compound	space group	functional	wavenumber of the lowest-lying optical phonon at the Brillouin zone centre (negative if imaginary) [1/cm]
Cd<sub>6</sub>SnSiNF	#216	PBEsol	-85.27
Sr2Ag2MnO2Se2	I4/mmm	MACE-MPA-0 (machine-learned potential)	37.57